First-principles data

[DFT-HSE06] monoclinic HfO2 [P21/c], Lu on Hf's site next to Sc on Hf's site, charge -1, spin 1/2, about C1 symmetry, nucleus: Sc with 7 O at 2.06 to 2.25 Å, part of the defect, 2.1 Å from the atom with the most spin (remark: this charge is never the stable one): ∫(ρ↑ − ρ↓) dV over the atom's Voronoi cell = -0.012 electrons, s-orbital spin population in the atom's PAW sphere = -0.002 electrons, integrated p spin density inside the atomic PAW sphere = -0.003 electrons, atomic d spin population ρ_d (PAW sphere) = -0.014 electrons
[r²SCAN on HSE06 geometries] 4H-SiC [P63mc], Si on C's site next to Ti on Si's site, 4H polytype, charge -1, spin 1/2, on the quasi-cubic site of C and the quasi-cubic site of Si, about Cs symmetry, nucleus: Si with 4 C at 1.83 to 1.95 Å and 1 Ti at 2.64 Å, 2.64 Å from the atom with the most spin, mean of 2 alike (remark: a mean over unlike nuclei or directions): ∫(ρ↑ − ρ↓) dV over the atom's Voronoi cell = 0.035 electrons